Relaxed structures from a DFT study of Sc on Si's site in SiC (P63mc)

They can include metastable forms and reference structures, such as a clean host or a free molecule. Learned potentials proposed many of the starting structures, and made any amorphous part.

A periodic cell (C48ScSi47, charge +1, atomic moments summing to 1.3 μB), relaxed in HSE06:
96
Lattice="0 0 10.0772 9.2335 5.3309 0 0 10.6619 0" pbc="T T T"
Si 1.558 2.736 0.037
Si 3.075 5.326 0.017
Si 6.088 5.303 0.03
Si 1.546 7.956 0.011
Si 4.609 7.99 0.009
Si 7.673 8.067 0.033
Si 3.147 10.631 0.035
Si 6.162 10.661 0.017
Si 9.232 10.664 0.007
Si 4.623 13.321 0.007
Si 7.69 13.287 0.009
C 1.538 2.669 1.906
C 3.078 5.327 1.895
C 6.152 5.324 1.901
C 1.538 7.99 1.897
C 4.614 7.992 1.89
C 7.691 7.999 1.904
C 3.079 10.656 1.905
C 6.152 10.658 1.896
C 9.232 10.659 1.891
C 4.617 13.323 1.888
C 7.692 13.322 1.895
C -0.001 0.003 1.98
Si 1.535 4.45 2.533
Si 4.61 4.434 2.53
Si 3.075 7.104 2.527
Si 6.148 7.104 2.525
Si 9.23 7.097 2.541
Si 1.524 9.77 2.535
Si 4.62 9.764 2.532
Si 7.693 9.779 2.53
Si 3.081 12.437 2.525
Si 6.154 12.436 2.527
Si 9.23 12.436 2.527
Si 7.705 15.101 2.534
C 1.536 4.45 4.417
C 4.608 4.436 4.415
C 3.081 7.103 4.416
C 6.154 7.103 4.417
C 9.231 7.116 4.439
C 1.543 9.766 4.439
C 4.622 9.766 4.416
C 7.694 9.78 4.417
C 3.074 12.435 4.417
C 6.15 12.435 4.416
C 9.23 12.438 4.42
C 7.686 15.098 4.437
Si 1.539 2.677 5.027
Si -0.001 5.334 5.043
Si 3.076 5.33 5.038
Si 6.145 5.321 5.029
Si 9.231 5.329 5.044
Si 1.543 7.988 5.038
Si 4.617 7.993 5.039
Si 7.691 8.007 5.028
Si 3.086 10.653 5.027
Si 6.154 10.661 5.037
Si 4.614 13.323 5.038
Si 7.687 13.321 5.039
C 1.541 2.684 6.912
C 3.076 5.328 6.925
C 6.131 5.32 6.913
C 1.548 7.984 6.92
C 4.615 7.994 6.93
C 7.687 8.019 6.913
C 3.094 10.652 6.911
C 6.153 10.663 6.924
C 9.231 10.661 6.933
C 4.613 13.323 6.929
C 7.682 13.314 6.921
C 9.229 5.33 7.001
Si 7.637 6.249 7.498
Si 1.587 11.577 7.492
Si 0 3.557 7.552
Si 3.083 3.558 7.553
Si 1.542 6.21 7.56
Si 4.604 6.22 7.552
Si 3.076 8.879 7.554
Si 6.146 8.893 7.552
Si 4.623 11.548 7.552
Si 7.69 11.54 7.562
Si 6.154 14.208 7.553
Si 9.232 14.152 7.555
C 4.586 6.223 9.449
C 7.409 6.383 9.358
C 0.004 8.679 9.399
C 6.13 8.901 9.45
C 4.64 11.551 9.45
C 1.828 11.714 9.358
C 3.102 3.563 9.451
C 1.554 6.188 9.456
C 3.072 8.877 9.454
C 9.232 8.879 9.455
C 7.68 11.517 9.456
C 6.163 14.209 9.453
Sc 0 0.041 9.907

A periodic cell (C48ScSi47, charge +1, atomic moments summing to 1.3 μB), relaxed in DD-RSH-CAM:
96
Lattice="0 0 10.0772 9.2335 5.3309 0 0 10.6619 0" pbc="T T T"
Si 1.56 2.736 0.037
Si 3.076 5.326 0.017
Si 6.087 5.302 0.03
Si 1.547 7.955 0.012
Si 4.609 7.99 0.008
Si 7.672 8.067 0.034
Si 3.147 10.632 0.034
Si 6.163 10.661 0.017
Si 9.232 10.664 0.007
Si 4.623 13.321 0.007
Si 7.69 13.286 0.009
C 1.538 2.669 1.906
C 3.078 5.327 1.895
C 6.152 5.324 1.902
C 1.538 7.99 1.897
C 4.614 7.993 1.89
C 7.691 7.999 1.904
C 3.079 10.656 1.904
C 6.152 10.659 1.896
C 9.232 10.659 1.891
C 4.618 13.323 1.888
C 7.692 13.321 1.895
C 9.232 5.334 1.981
Si 1.535 4.45 2.533
Si 4.61 4.434 2.53
Si 3.075 7.105 2.527
Si 6.148 7.104 2.525
Si 9.23 7.097 2.541
Si 1.524 9.77 2.536
Si 4.619 9.765 2.531
Si 7.693 9.78 2.531
Si 3.081 12.437 2.525
Si 6.154 12.436 2.527
Si 9.23 12.435 2.527
Si 7.704 15.101 2.535
C 1.536 4.45 4.417
C 4.608 4.436 4.415
C 3.081 7.103 4.416
C 6.154 7.103 4.417
C 9.231 7.117 4.439
C 1.543 9.766 4.439
C 4.622 9.766 4.416
C 7.694 9.781 4.417
C 3.074 12.435 4.417
C 6.15 12.435 4.416
C 9.23 12.438 4.42
C 7.685 15.097 4.437
Si 1.539 2.678 5.027
Si -0.001 5.335 5.043
Si 3.076 5.33 5.038
Si 6.145 5.322 5.029
Si 9.231 5.329 5.044
Si 1.543 7.988 5.038
Si 4.617 7.993 5.039
Si 7.69 8.007 5.029
Si 3.087 10.653 5.027
Si 6.154 10.662 5.037
Si 4.615 13.323 5.038
Si 7.687 13.321 5.039
C 1.542 2.684 6.912
C 3.076 5.327 6.924
C 6.131 5.321 6.913
C 1.549 7.983 6.919
C 4.615 7.994 6.93
C 7.687 8.019 6.913
C 3.094 10.652 6.911
C 6.153 10.663 6.924
C 9.231 10.661 6.933
C 4.613 13.323 6.928
C 7.682 13.313 6.921
C 9.229 5.33 7.002
Si 7.637 6.249 7.498
Si 1.588 11.577 7.493
Si 0 3.557 7.551
Si 3.084 3.558 7.553
Si 1.542 6.21 7.56
Si 4.604 6.22 7.552
Si 3.076 8.88 7.554
Si 6.145 8.894 7.552
Si 4.624 11.549 7.552
Si 7.69 11.54 7.562
Si 6.154 14.208 7.553
Si 9.232 14.151 7.555
C 4.585 6.224 9.449
C 7.407 6.383 9.359
C 0.004 8.675 9.399
C 6.129 8.902 9.45
C 4.641 11.552 9.45
C 1.827 11.714 9.359
C -0.001 3.548 9.454
C 3.103 3.564 9.451
C 1.554 6.187 9.455
C 3.072 8.877 9.454
C 7.68 11.516 9.456
C 6.163 14.208 9.453
Sc 9.232 5.372 9.907
